First-principles data

- bare Mo(211) following bromine adsorption, 8.3 × 10¹⁴ cm⁻² Br added, reaction Br(g) → Br(surface), 0.97 nm² cell: rev-vdW-DF2//r²SCAN+rVV10 (remark: r2SCAN+rVV10 missed its lab check; r2SCAN+rVV10's magnetism here may be an artefact) mean reaction energy between zero coverage and this coverage -3.89 eV
- O-covered 4H-SiC(112̄0) (bare starting surface, 7.5 O nm⁻²), reaction H2O(g) → O(surface) + H2(g), 1.07 nm² cell: rev-vdW-DF2//r²SCAN+rVV10 (remark: r2SCAN+rVV10 missed its lab check on metals; a rebuilt layer, which a real surface needn't reach) mean reaction energy between zero coverage and this coverage -1.86 eV
- S adsorbed on clean Si(100)-p(2×2) with tilted dimers, 0.8 atoms/nm², reaction S(g) → S(surface), 1.18 nm² cell: HSE06//r²SCAN+rVV10 (remark: r2SCAN+rVV10 missed its lab check on metals) mean reaction energy between zero coverage and this coverage -4.77 eV
- Br-substituted β-Si₃N₄(101̄0) (2.3 N nm⁻² removed from the bare surface, 3 Br added per N removed), reaction N(surface) + 3/2 Br2(g) → 3 Br(surface) + 1/2 N2(g), 1.32 nm² cell: r²SCAN+rVV10 (remark: not checked against measurements; a rebuilt layer, which a real surface needn't reach) mean reaction energy between zero coverage and this coverage -5.44 eV